Simulation summary

Li on Ti's site in amorphous Ti35Al15N50 (mean over sites) was studied in r²SCAN (remark: a learned potential made the glass), where its Bader charge on the Li atom equals 0.87 e, its QTAIM atomic volume of Li equals 3.0 Å^3, its μ(Li) equals 0 Bohr magnetons and its minimum interatomic distance to Li equals 2.02 angstrom.

Li_i-V_Hf in monoclinic HfO2 in P21/c (charge -1, atom: Li with 5 O at 1.94 to 2.30 Å, part of the defect) was studied in r²SCAN, where its ground-state Bader charge of Li equals 0.88 e.